Computed values

[PBEsol ΔSCF on r2SCAN+rVV10 geometries] bare amorphous InGaZnO4, surface Zn atom (bonded to 3 O, and to N of the adsorbate; 1.6 Å below the adsorbate-free surface's top heavy atom) beside reacted SiH(NMe2)3 (split into C6H18N3Si (on O and Zn) and H (on Ga)), coverage 0.86 per nm² (remark: its lab check passed, but had no case like this; one small patch, and a learned potential made the glass; its calibration, in a metal, may not carry over; other products may be lower): EB(Zn 2p3/2) (adsorbate-free surface E_vac = 0, calibrated to one experimental line) = 1027.08 eV
[PBEsol ΔSCF on r2SCAN+rVV10 geometries] hydroxylated wurtzite ZnO(0001) (5.6 bridging OH/nm²), surface Zn atom (bonded to 4 O; 1.2 Å below the adsorbate-free surface's top heavy atom; one of 4 alike) beside reacted SiMe3Cl (split into C3H9Si (on O) and Cl (on Zn)), coverage 0.92 per nm² (remark: its lab check passed, but had no case like this; the slab has an unscreened polarization field; the slab's own field lowers the top's lines by roughly 0.2 eV against the substrate's; its calibration, in a metal, may not carry over; other products may be lower): EB(Zn 2p3/2) (adsorbate-free surface E_vac = 0, calibrated to one experimental line) = 1024.42 eV